First-principles data

crystal & case & method & remark & shortest S–Hf distance between the molecule and the surface (S in the molecule, Hf in the surface) [Å] & q$_{Bader}$ of the adsorbed molecule [e] \\
\hline
a-HfO$_2$ with an OH site density of 6.7 sites/nm² & methanethiol adsorbed, surface cell area 1.19 nm² & r²SCAN+rVV10 & one patch of a glass that a learned potential made & 2.96 & 0.03 \\